Calculated properties

Compound	Symmetry	Method	Elastic constant C44 [GPa]	Poisson's ratio (Hill average)	Longitudinal speed of sound in a polycrystal [km/s]	Transverse speed of sound in a polycrystal [km/s]	Elastic Debye temperature [K]
CdIn2PbO6	R-3	PET-MAD-S 1.6 (machine-learned potential)	39.58	0.321	5.106	2.621	360.2
RbNaMg2Sb2	P4mm	PET-OMat-S (machine-learned potential)	7.19	0.239	2.889	1.691	173.8